Computed values

carbon in-diffusion at the ferromagnetic nickel(111) surface, 2.1 C atoms/nm², from its most stable site on the surface to that up to 2.15 Å deep | rev-vdW-DF2 + harmonic transition-state theory (remark: this method missed its lab check) | log₁₀[k(200 °C)/s⁻¹]: 5.0 | log₁₀[k(300 °C)/s⁻¹]: 6.4 | log₁₀[k(400 °C)/s⁻¹]: 7.4
amorphous-phase InGaZnO<sub>4</sub>, In atom (with a share of the trapped electrons; neighbours O at 2.06, 2.20 and 2.30 Å; nearest metal Zn at 2.64 Å; 3.51 Å from the defect) at interstitial H (charge -1; as a hydroxyl; nearest metals Ga at 2.6 Å, Ga at 2.7 Å, In at 2.9 Å, Ga at 3.0 Å and Ga at 3.4 Å) | LAK on r2SCAN geometries (remark: such values missed their lab check, which had only other elements; a learned potential made the glass; metals trap two of the electrons, and in HSE06 such forms are almost never as stable as charge +1; includes a lasting rearrangement of the glass) | indium-115 quadrupolar coupling C_Q: 391 MHz | EFG asymmetry parameter η: 0.83
amorphous-phase Ga<sub>2</sub>O<sub>3</sub>, Ga atom (bonded to 4 O; 3.50 Å from the defect) at an O vacancy with one H 3.0 Å away (charge -1; as H on metal; the missing O was bonded to 3 Ga; the metals nearest to the vacant site are Ga at 1.0 Å, Ga at 1.8 Å, Ga at 2.5 Å, Ga at 3.0 Å and Ga at 3.2 Å) | r2SCAN (remark: not checked against measurements; a learned potential made the glass; metals trap two of the electrons; includes a lasting rearrangement of the glass; without the cell's charged background, about 0.2 eV higher per unit of positive charge; with the core hole its sign may differ) | initial-state Ga 1s core-level binding energy shift relative to the Ga average in the defect-free film: -0.42 eV | defect-induced initial-state shift in the Ga 1s binding energy of the same atom: -0.10 eV
cubic ZnS, Ag on the Zn site (Ag<sub>Zn</sub>), in its lowest form at each charge | HSE06 (remark: not checked against measurements) | relaxation volume of the defect with charge -1, electron chemical potential at the VBM: 7.1 Å³ | charge-state -1 relaxation volume, Fermi level pinned to the conduction band edge: -3.1 Å³ | strain derivative of the defect formation energy, dE_f/dε, for biaxial tension in the (001) plane, q = -1, E<sub>F</sub> at the VBM: -27 meV/% | strain derivative of the defect formation energy under uniaxial tension along [110], charge state -1, Fermi level at the VBM: -14 meV/%
silicon nitride wet-etch step in which H2O cleaves the Si-N bond of the model cluster SiF3-NHSi(OH)3 in aqueous solution, 3 further explicit waters, in pure water, associative path | ωB97M-V/SMD//B3LYP-D4 (remark: this method missed its lab check) | electronic energy of the reactant complex relative to the isolated reactants: -44.5 kJ/mol | electronic energy ΔE of the first TS (formation of the silicon-oxygen bond) with the isolated reactants as zero: -33.8 kJ/mol | ΔE<sub>el</sub> (separated reactants → INT1 adduct): -48.5 kJ/mol | electronic energy of TS2 (H transfer) relative to the separated reactants: -42.9 kJ/mol | electronic energy of the second intermediate (adduct) relative to the isolated reactants: -58.9 kJ/mol | relative electronic energy of TS3 (H transfer, separated reactants set to zero): -40.4 kJ/mol
180° DW on (010) in o-HfO<sub>2</sub> (Pca21), with the tetragonal pattern reversed and the polar layers in register, which is locally Pbca, strained across the polar axis by 0% along a and -1.5% along b | HSE06 on r2SCAN+rVV10 geometries (remark: not checked against measurements) | domain wall formation energy (DWE): -38.1 mJ/m² | barrier for the whole wall to move one step, with oxygen staying in its cation tetrahedron: 564.9 mJ/m²
Ta4N3 (space group I4/mmm), Al on N's site, vacancy-ordered rock-salt structure, the lowest of the inequivalent sites | optB86b-vdW on r2SCAN geometries (remark: not checked against measurements) | heat of solution of aluminum (references: bulk Al, N<sub>2</sub>): 7.68 eV
wurtzite AlN (space group P63mc), Si on Al's site next to Ti on Al's site, charge +1, spin 1/2, about C1 symmetry, nucleus: Si with 4 N at 1.75 to 1.78 Å, part of the defect, 3.19 Å from the atom with the most spin | r2SCAN on HSE06 geometries | local spin population from Voronoi analysis: 0.009 electrons
ordered Hf<sub>0.5</sub>Zr<sub>0.5</sub>O<sub>2</sub> (space group Pc, no. 7), W on the Hf site (W<sub>Hf</sub>), polar orthorhombic phase, Hf and Zr in alternate (001) planes, charge -1, spin 3/2, about C1 symmetry, nucleus: O with 1 Zr at 2.11 Å, 1 Hf at 2.12 Å and 1 W at 2.13 Å, 2.13 Å from the atom with the most spin | r2SCAN on HSE06 geometries | local spin population from Voronoi analysis: 0.088 electrons
adsorbed C<sub>2</sub>H<sub>5</sub> on Al/Cu-terminated η2-CuAl(001), axes b < c < a, 1.23 nm² cell | RPBE//rev-vdW-DF2 (remark: not checked against measurements) | integral formation energy per adsorbate at 6.5 nm⁻², CH<sub>4</sub>(g)/H<sub>2</sub>(g) references: 1.82 eV | integral formation energy per adsorbate at 8.1 nm⁻², CH<sub>4</sub>(g)/H<sub>2</sub>(g) references: 2.15 eV
amorphous In-Ga oxide (In:Ga = 1:5), O atom (bonded to 3 Ga; 2.78 Å from the defect) at an O vacancy (charge 0; the missing O was bonded to 1 In and 2 Ga; nearest metals Ga at 1.4 Å, In at 1.7 Å, Ga at 2.6 Å, Ga at 3.5 Å and Ga at 3.5 Å) | r2SCAN (remark: not checked against measurements; a learned potential made the glass; includes a lasting rearrangement of the glass; with the core hole its sign may differ) | initial-state O 1s core-level binding energy shift relative to the O average in the defect-free film: -0.45 eV | defect-induced initial-state shift in the O 1s binding energy of the same atom: -0.65 eV
the product complex of the gas-phase reaction Ru(EtCp)(dmpd) + SiH(NH2)3 → RuH(EtCp) + Si(NH2)3(CH(C(CH2)(CH3))2), singlet; second reactant: a molecular model of a hydride on nitride; surface modeled: silicon nitride; dmpd: 2,4-dimethylpentadienyl | ωB97X-D3(BJ) | Si-C bond distance (bond that forms during the reaction): 1.88 Å | Mayer bond order (MBO) of the Si–C bond created during the reaction: 0.95
amorphous InZnO_x (In/Zn = 2/1), O atom (bonded to 4 In at 2.11 to 2.30 Å), defect-free, quenched sample 4 | r2SCAN (remark: such values missed their lab check; a learned potential made the glass) | C_Q (e²qQ/h) of ¹⁷O: 4.35 MHz | EFG asymmetry parameter η: 0.42
amorphous 5:1:6 indium-gallium-zinc oxide, In atom (bonded to 5 O; 3.93 Å from the defect) at interstitial H (charge -1; as H on metal; nearest metals Zn at 1.7 Å, In at 1.9 Å, Zn at 2.2 Å, Zn at 3.3 Å and Zn at 3.3 Å) | r2SCAN (remark: not checked against measurements; a learned potential made the glass; usually not the lowest form at this charge; without the cell's charged background, about 0.2 eV higher per unit of positive charge; with the core hole its sign may differ) | initial-state In 1s core-level binding energy shift relative to the In average in the defect-free film: 0.15 eV | defect-induced initial-state shift in the In 1s binding energy of the same atom: -0.17 eV
Ir(CH<sub>2</sub>CHCH<sub>2</sub>)(CO)<sub>3</sub> + O → Ir(CH<sub>2</sub>CHCH)(CO)<sub>3</sub> + OH reaction with all species adsorbed on Ir(100) | r2SCAN+rVV10//rev-vdW-DF2 (remark: this method puts whole depositions too far uphill) | energy change of the surface reaction, each species adsorbed on its own: -0.58 eV
Si, F–Sn defect pair (F<sub>i</sub>–Sn<sub>Si</sub>), net spin 1 μB at charge 0 and 0 μB at charge -1, in a metastable form at charge 0 | DD-r2SCAN (remark: one charge is never the lowest (negative U); such values missed their lab check) | emission linewidth at 0 K for electron capture by the 0 charge state: 0.16 eV
amorphous 1:1:4 indium-gallium-zinc oxide, Ga atom (bonded to 4 O; 3.53 Å from the defect) at an O vacancy with one H 4.2 Å away (charge -1; as H on metal; the missing O was bonded to 1 In and 3 Zn; the metals nearest to the vacant site are Ga at 1.5 Å, In at 1.8 Å, Zn at 2.5 Å, Zn at 2.6 Å and Zn at 3.3 Å) | r2SCAN (remark: such values missed their lab check; a learned potential made the glass; metals trap two of the electrons, and in HSE06 such forms are almost never as stable as charge +1) | ⁷¹Ga C_Q: -13.0 MHz | EFG asymmetry parameter η: 0.43
clean monoclinic ZrO<sub>2</sub>(-111) surface, Si atom (bonded to 3 H and Si, and to O of the surface) of intact adsorbed Si2H6, coverage 0.75 per nm² | r2SCAN ΔSCF on r2SCAN+rVV10 geometries (remark: its lab check passed, but had no case like this; at best metastable, as a reacted form is lower) | E<sub>B</sub>(Si 2p3/2) (adsorbate-free surface E<sub>vac</sub> = 0, calibrated to one experimental line): 105.58 eV
amorphous 2:3:1 indium-gallium-zinc oxide, Zn atom (neighbours O at 1.88, 1.91, 2.09 and 2.18 Å; nearest metal Ga at 2.90 Å; 5.64 Å from the defect) at an O vacancy with one H 6.0 Å away (charge 0; as H on metal; the missing O was bonded to 1 In and 2 Ga; the metals nearest to the vacant site are In at 2.0 Å, Zn at 2.2 Å, Ga at 2.5 Å, Ga at 3.0 Å and In at 3.1 Å) | LAK on r2SCAN geometries (remark: a learned potential made the glass; this form is never the stable one in HSE06) | site-projected s spin magnetisation (PAW sphere): 0.006 electrons | p spin population ρ<sub>p</sub> inside the atom's PAW sphere: 0.020 electrons | d contribution to the atomic spin moment inside the PAW sphere: 0.029 electrons
beta-Si<sub>3</sub>N<sub>4</sub> (space group P6<sub>3</sub>/m, no. 176), H–Mg defect pair (H<sub>i</sub>–Mg<sub>Si</sub>), in its lowest form at each charge | DD-r2SCAN (remark: the pair may not be bound; not checked against measurements) | relaxation volume of the defect with charge -3, electron chemical potential at the VBM: 14.2 Å³ | charge-state -3 relaxation volume, Fermi level pinned to the conduction band edge: 7.5 Å³ | strain derivative of the defect formation energy, dE_f/dε, for biaxial tension in the (001) plane, q = -3, E<sub>F</sub> at the VBM: -382 meV/% | strain sensitivity of the defect formation energy under [100] uniaxial tensile stress, signed minimum over orientations (q = -3, Fermi level at VBM): -162 meV/% | maximum strain derivative of the defect formation energy over orientations, uniaxial tension along [100], charge state -3, Fermi level at the VBM: -42 meV/%
bare GaN(10-10) surface, reaction NH3(g) → NH2* + H* (dissociative adsorption; NH2 goes to the Ga atom and H to the N atom) at two top atoms that face each other across a trough (bare Ga and bare N), 1.32 nm² cell | r2SCAN+rVV10 | interatomic distance of the newly created N-Ga bond in the reaction product: 1.90 Å | interatomic distance of the newly created H-N bond in the reaction product: 1.04 Å
Si-N bond scission by aqueous H<sub>3</sub>PO<sub>4</sub> in Si(NH<sub>2</sub>)<sub>3</sub>-NH<sub>2</sub> (a model cluster for Si3N4), 4 further explicit waters, etchant at 1 mol/L, associative path | LC-ωPBE-D3(BJ)/SMD//B3LYP-D4 (remark: this method missed its lab check) | G<sub>rel</sub> (TS4, Si-O formation, 25 °C, zero at separated reactants): -41.4 kJ/mol | free energy of the adduct INT4 relative to the isolated reactants at 25 °C: -111.7 kJ/mol | ΔG (separated reactants → TS5, H transfer, T = 25 °C): -86.3 kJ/mol | Gibbs free energy at 25 °C of adduct intermediate Int5 referenced to the infinitely separated reactants: -142.9 kJ/mol | G<sub>rel</sub> of the 6th TS (Si–N bond scission, T = 25 °C, zero at separated reactants): -86.1 kJ/mol | Gibbs energy ΔG of the post-reactive complex relative to the reactants at infinite separation (25 °C): -145.2 kJ/mol
hydroxylated hexagonal La2O3(0001), with 10.0 OH per nm², C atom (bonded to H, N and C; one of 2 alike) of intact adsorbed pyridine, coverage 0.83 per nm² | r2SCAN+rVV10 (remark: one of several forms of this termination; the surface is metastable, as it has a lower form) | internuclear distance of the carbon-hydrogen bond: 1.09 Å | internuclear distance of the carbon-nitrogen bond: 1.34 Å | internuclear distance of the carbon-carbon bond: 1.39 Å | height z (z = 0 at the top heavy atom of the adsorbate-free surface): 1.4 Å
Si<sub>3</sub>N<sub>4</sub>-on-silicon system with (001) substrate orientation, N atom (bonded to 1 H at 1.01 Å and 2 Si at 1.72 to 1.74 Å; bonded to the added H; 4.5 Å into the amorphous Si3N4 from the interface) at interstitial H (charge +1; 4.2 Å into the amorphous Si3N4 from the interface) in a stack | r2SCAN ΔSCF on HSE06 geometries (remark: atoms' shifts narrowly missed their lab check; one small model of the interface) | N 1s core-level shift with respect to the mean binding energy in the interior of a-Si<sub>3</sub>N<sub>4</sub> without the defect: 0.73 eV